DFT results

gaseous SiBr(OMe)3
functional: PBE0-D3(BJ)
Si-Br bond length (central atom to ligand): 2.230 Å
Si-O bond length (central atom to ligand): 1.613 Å
IAO charge on the central Si: 1.63 e
atoms-in-molecules (AIM) charge of the central Si atom: 3.16 e

amorphous Ta2O5 with 4.7 OH per nm², reaction Si(nPr)(OMe)3 → Si(nPr)(OMe)2* + OMe* (Si(nPr)(OMe)3 = trimethoxy(propyl)silane), 1.27 nm² cell, gas at 10 Pa
functional: transition-state theory on rev-vdW-DF2//r2SCAN+rVV10
remark: this method missed its lab check on sticking probabilities; one patch of a glass that a learned potential made; the slab has a lower form
log10(k/s⁻¹) from the adsorbed state at 250 °C: 5.5

low-density a-InGaZnO₄ model with ρ = 5.53 g·cm⁻³, O atom (bonded to 2 In and 1 Zn; 3.18 Å from the defect) at interstitial H (charge +1; as a hydroxyl; nearest metals In at 2.6 Å, Ga at 2.6 Å, In at 3.0 Å, Ga at 3.0 Å and Zn at 3.5 Å)
functional: r²SCAN
remark: not checked against measurements; a learned potential made the glass; includes a lasting rearrangement of the glass; without the cell's charged background, about 0.2 eV higher per unit of positive charge; with the core hole its sign may differ
O 1s XPS binding energy shift (initial-state approximation) referenced to the mean of all O sites in the defect-free film: -0.42 eV
defect-induced initial-state shift in the O 1s binding energy of the same atom: -0.27 eV

amorphous gallium zinc oxide with an atomic Ga:Zn ratio of 5:1, O atom (neighbours Ga at 1.87 Å (which has 3 O), Ga at 1.88 Å (4 O), Ga at 2.09 Å (5 O); 2.49 Å from the defect) at an O vacancy (charge +1; the missing O was bonded to 3 Ga and 1 Zn; nearest metals Ga at 1.7 Å, Ga at 2.1 Å, Ga at 2.1 Å, Zn at 2.7 Å and Ga at 3.5 Å)
functional: LAK on r2SCAN geometries
remark: a learned potential made the glass; this form is never the stable one in HSE06
s-projected atomic spin population (PAW sphere): 0.006 electrons
α minus β p-electron population in the atom's PAW sphere: 0.053 electrons

the reaction CH2C(CH)O* → CHCO* + CH2* on Cu(111)
functional: rev-vdW-DF2
length of the breaking C-C bond at the TS: 2.24 Å
imaginary frequency of the transition state (magnitude, rigid slab): 343 1/cm
Q_ads^TS (Bader, net): -0.89 e
ZPE correction to the forward barrier: -0.11 eV

amorphous In-Ga oxide (In:Ga = 1:5), O atom (neighbours Ga at 1.89 Å (which has 4 O), Ga at 1.95 Å (3 O), Ga at 2.02 Å (5 O); 2.61 Å from the defect) at an O vacancy (charge +1; the missing O was bonded to 3 Ga; nearest metals Ga at 1.8 Å, Ga at 2.2 Å, Ga at 2.2 Å, Ga at 2.7 Å and Ga at 3.4 Å)
functional: r²SCAN
remark: a learned potential made the glass; this form is never the stable one in HSE06
s-projected atomic spin population (PAW sphere): 0.009 electrons
α minus β p-electron population in the atom's PAW sphere: 0.049 electrons

adsorbed atomic bromine on (0001)-oriented Ru bearing a complete hydrogen adlayer in fcc hollows, 0.99/nm² coverage
functional: r2SCAN+rVV10
remark: a bond of the surface opens
length of the shortest adsorbate-to-surface Br-Ru bond: 2.62 Å

C (Fd-3m), interstitial Li at the coherent twin boundary on (111), charge +1
functional: r²SCAN
remark: not checked against measurements
E_seg at the most favorable fault site, negative for attraction to the fault: -0.969 eV

Ta4N3 (I4/mmm), Al on Ta's site, an ordered alloy, the lowest of the inequivalent sites
functional: r²SCAN
partial charge on aluminum from Bader analysis: 2.28 e
magnetic moment on the Al atom: 0.0 μB
V_rel: -3.2 Å³
d_min(Al-N): 2.04 Å

the reaction N2* → 2 N* on Mo(110) precovered with 10.7 O per nm², 1.12 nm² cell
functional: harmonic transition-state theory on r2SCAN+rVV10//rev-vdW-DF2
remark: the same calculation in rev-vdW-DF2 missed its lab check on clean surfaces' barriers; the layer rearranges into a higher form than its reference, and a lower one may exist; the layer has a lower arrangement that the search missed; the barrier may be far too high, as the path may not begin at the reactant's lowest pose
log10 k_b (s⁻¹ per site, unit coverages) at 300 °C: -21.3

[CeF(OH)(H₂O)₅]⁺(aq), distorted capped trigonal prismatic, doublet
functional: B3LYP-D4/C-PCM with no outer waters
O–H distance for the bond involving the most positive hydrogen atom: 0.971 Å
ZPE: 338.4 kJ mol⁻¹
coordination number of Ce: 7

gas-phase dissociative ionization e⁻ + AlCl2(OiPr) → AlCl2 + OiPr⁺ (rearranged) + 2 e⁻
functional: ωB97M-V//ωB97X-D3(BJ)
remark: not checked against measurements
thermodynamic energy threshold E_thr at 0 K: 10.50 eV

wurtzite GaN with 8.33% Zn and 8.33% Si on the cation sublattice, (0001) thin film under -2% biaxial strain, one quasirandom Ga₄₀Zn₄Si₄N₄₈ supercell
functional: GGA-PBEsol
remark: not checked against measurements
static dielectric constant perpendicular to c at fixed strain: 9.83
static dielectric constant along c at fixed strain: 11.32

dissociation of Mo(NH₃)Cl* into MoCl* and NH₃* on Mo/N-terminated β-Mo₂N(001)
functional: RPBE//rev-vdW-DF2
remark: this method puts whole depositions too far uphill; the program warned about an electronic state
ΔE_r (each adsorbed species calculated separately): -0.19 eV

beta-Ga₂O₃, C on the O site neighboring F on the O site (C(O)–F(O)), charge 0, spin 1/2, on the O site with 3 Ga at a mean 1.91 Å and the O site with 3 Ga at a mean 1.87 Å, about C1 symmetry, nucleus: O with 3 Ga at 1.87 to 1.93 Å, 3.04 Å from the atom with the most spin
functional: PBEsol on HSE06 geometries
remark: this charge is never the stable one
isotropic ¹⁷O hyperfine constant A_iso: -5.92 MHz
¹⁷O dipolar hyperfine coupling T (A∥ = a_iso + 2T): -2.53 MHz
electric quadrupole interaction constant eQV_zz/h of O-17: 4.91 MHz
N↑ − N↓ in the atom's Voronoi cell: 0.014 electrons

RuCp2 adsorbed on a free monolayer of WS2, adsorbed without dissociation, 0.72/nm²
functional: r2SCAN+rVV10
remark: not checked against measurements
adsorption energy (negative if bound): -0.47 eV

the gas-phase reaction [InH2(SH)]2 → 2 InH2(SH)
functional: a collision-limit estimate on PBE0-D3(BJ)
remark: not checked against measurements
upper-limit estimate of log10(k_∞ / s⁻¹) at T = 200 °C: 3.3
upper-limit estimate of log10(k_∞ / s⁻¹) at T = 300 °C: 6.0
upper-limit estimate of log10(k_∞ / s⁻¹) at T = 400 °C: 7.9

electron-impact ion-pair formation from gas-phase CaH₂ giving CaH⁺ and H⁻
functional: CCSD(T)//ωB97X-D3(BJ)
remark: not checked against measurements
thermodynamic energy threshold E_thr at 0 K: 7.54 eV

dried amorphous SiO2, with strained, exposed Si and 1.4 free OH per nm², C atom (in C8H24N4Ta; bonded to 3 H and N; one of 8 alike) of reacted Ta(NMe2)5 (split into C8H24N4Ta (on O) and C2H6N (on Si)), coverage 0.69 per nm²
functional: r2SCAN on r2SCAN+rVV10 geometries
remark: one small patch, and a learned potential made the glass; the surface is metastable, as it has a lower form; other products may be lower
ground-state partial charge on C from Bader analysis: 0.35 e
Bader atomic charge q(C) in the core-hole final state, hole charge counted: -0.77 e
core-hole-induced increase in the adsorbate's Bader electron count (overestimates CT): 0.09
full span of initial-state C 1s XPS shifts within the set of like atoms (highest − lowest): 0.74 eV

slab model of the orthorhombic Pca21 ZrO₂ (011) surface (free-standing, 8 cation layers), polar c axis, in-plane lattice parameters relaxed, as-cut surface areas, clean surfaces, faces labeled by the as-cut polarization
functional: HSE06 on r2SCAN+rVV10 geometries
remark: not checked against measurements; the film left that phase as it relaxed, and what it became depends on the search
surface excess energy per unit area relative to the parent crystal, averaged over both sides: 0.855 J/m²
E_rel (reference: bulk monoclinic P21/c): 314.9 meV per cation
vacuum level difference between the polar faces (positive minus negative): 0.00 eV

aluminum vacancy defect on the Al-terminated (111) surface of Al₂Sc (Strukturbericht C15), ideal surface with the energetically preferred termination
functional: GGA-PBEsol
remark: not checked against measurements
effective formation energy (stoichiometric bulk reference, 300 °C): 0.95 eV

amorphous multicomponent oxide with In, Ga and Zn cations in a mole ratio of 4:2:3, In atom (with a share of the trapped electrons; neighbours O at 2.09, 2.16 and 2.33 Å; nearest metal Zn at 2.63 Å; 4.2 Å from the defect) at interstitial H (charge -1; as a hydroxyl; nearest metals Ga at 2.2 Å, Zn at 2.2 Å, Ga at 2.5 Å, Zn at 2.6 Å and In at 3.1 Å)
functional: LAK on r2SCAN geometries
remark: such values missed their lab check, which had only other elements; a learned potential made the glass; metals trap two of the electrons, and in HSE06 such forms are almost never as stable as charge +1; includes a lasting rearrangement of the glass
¹¹⁵In C_Q: -428 MHz
η_Q: 0.45

gaseous InCl2(NHtBu), name: (tert-butylamido)dichloroindium
functional: binary-encounter-Bethe (BEB) theory on Hartree-Fock orbitals with an ωB97M-V threshold
remark: not checked against measurements
total electron-impact ionization cross section at the peak: 21.9 Å²
electron impact energy at maximum σ_ion: 76 eV

gas-phase reaction SnCl4(NHMe2) → SnCl4 + HNMe2
functional: a collision-limit estimate on r2SCAN-D4//PBE0-D3(BJ)
remark: not checked against measurements
upper-limit estimate of log10(k_∞ / s⁻¹) at T = 200 °C: 9.2
upper-limit estimate of log10(k_∞ / s⁻¹) at T = 300 °C: 10.7
upper-limit estimate of log10(k_∞ / s⁻¹) at T = 400 °C: 11.8